According to r²SCAN+rVV10, the reaction GeH3SiH3(g) → GeH3* + SiH3* (dissociative adsorption) at the two atoms of one dimer (bare Ge and bare Ge) on otherwise H-covered Ge(001)-2×1 (2.56 nm² cell) has a transition-state interatomic distance of the Ge–Ge bond made in the reaction of 2.82 Å, a TS distance between the Si and Ge atoms that become bonded of 3.38 Å, a TS bond length of the Ge–Si bond that is cleaved of 2.57 Å and a lower bound on the imaginary vibrational wavenumber of the transition state of 105 1/cm.